| formula | system | method | remark | stable charge state for E_F at the electrode Fermi level [e] | Bader electron transfer from the defect to the electrode | oxygen Bader charge [e] |
|---|---|---|---|---|---|---|
| interstitial O in a heterostructure of monoclinic HfO2(010) between TiN(001) electrodes carrying 7.5 extra O per square nanometre | in m-HfO2, 5.5 Å from the electrode surface plane at interface 1, areal density 9.4×10¹³ cm⁻² | LAK | one site in one model | -2 | -0.73 | -1.34 |